Computed values

harmonic transition-state theory on rev-vdW-DF2 run on dissociation of adsorbed O3 into adsorbed O2 and O on Cu(111) (remark: this method missed its lab check on barriers; it probably has a faster way to split) finished: base-10 logarithm of the forward reaction rate constant in s⁻¹ at 200 °C = 12.7, base-10 logarithm of the forward reaction rate constant in s⁻¹ at 300 °C = 12.8, base-10 logarithm of the forward reaction rate constant in s⁻¹ at 400 °C = 12.8, base-10 logarithm of the per-site reverse rate constant in s⁻¹ at 300 °C and unit coverages = -1.1, log10 of the fraction of gas-phase collisions with the surface that lead to reaction at 300 °C = 0.0
r2SCAN+rVV10 run on ZrO2 in the tetragonal P42/nmc phase with 6.25% silicon substitution on the cation sublattice, clamped to the polar phase's (111) plane at +1% biaxial strain, in its own lowest orientation, one quasi-random Zr30Si2O64 cell (remark: not checked against measurements; the tetragonal cell is distorted, and is tetragonal only on average) finished: direction-averaged optical permittivity = 4.94